Calculated properties

HSE06 hybrid DFT gives SrB₂Se₄ in #9 an optical permittivity ε_opt of 5.17, an optical refractive index of 2.27, a birefringence Δn of 0.162, a normal-incidence reflectance below the band gap of 0.151 and an electronic polarizability of 22.9 Å³ per formula unit.
r2SCAN+U+rVV10 and HSE06 predicts that CsVBr₃ in #194 has an optical permittivity ε_opt of 3.30, an ionic dielectric constant of 2.69, an optical refractive index of 1.82, a birefringence Δn of 0.090, a normal-incidence reflectance below the band gap of 0.084 and an electronic polarizability of 16.0 Å³ per formula unit.
r2SCAN and r2SCAN+rVV10 predicts that BiTeSe in #12 has an optical permittivity ε_opt of 19.1, an ionic dielectric constant of 33.1, an optical refractive index of 4.37, a birefringence Δn of 0.901, a normal-incidence reflectance below the band gap of 0.394 and an electronic polarizability of 19.1 Å³ per formula unit.
HSE06 hybrid DFT predicts that KZn₂(BO₃)Cl₂ in #155 has an optical permittivity ε_opt of 2.33, an optical refractive index of 1.53, a birefringence Δn of 0.001, a normal-incidence reflectance below the band gap of 0.043 and an electronic polarizability of 13.7 Å³ per formula unit.
HSE06 hybrid DFT predicts that Ca(VO)₂(PO₄)₂ in #43 has an optical permittivity ε_opt of 3.54, an optical refractive index of 1.88, a birefringence Δn of 0.123, a normal-incidence reflectance below the band gap of 0.093 and an electronic polarizability of 18.2 Å³ per formula unit.
HSE06 hybrid DFT predicts that SrSnF₄ in #129 has an optical permittivity ε_opt of 2.99, an optical refractive index of 1.73, a birefringence Δn of 0.120, a normal-incidence reflectance below the band gap of 0.071 and an electronic polarizability of 8.76 Å³ per formula unit.
HSE06 hybrid DFT gives pseudocubic Si₃P₄ in #215 an optical permittivity ε_opt of 10.7, an optical refractive index of 3.28, a birefringence Δn of 0.000, a normal-incidence reflectance below the band gap of 0.283 and an electronic polarizability of 24.0 Å³ per formula unit.
r2SCAN meta-GGA predicts that BaSr₂In₂O₆ in #107 (remark: has imaginary modes) has an optical permittivity ε_opt of 4.03, an optical refractive index of 2.01, a birefringence Δn of 0.069, a normal-incidence reflectance below the band gap of 0.112, an electronic polarizability of 21.3 Å³ per formula unit and a frequency of the highest polar LO mode of 660 cm^-1.